Computed values

a regular Si–O bond in the interfacial region of SiO$_{2}$ on 4H-SiC(11-20) (0.2 Å into the 4H-SiC from interface 1, total charge 0, reaction: Si-O + H2O → Si-OH + H-O) was studied in r²SCAN+rVV10 (remark: one path at one site in one model; may include a change elsewhere in the stack; not checked against measurements), where its energy of the initial state relative to the neutral site alone and H2O in the gas equals -0.56 eV and its energy of the transition state relative to the neutral site alone and H2O in the gas equals 2.91 eV.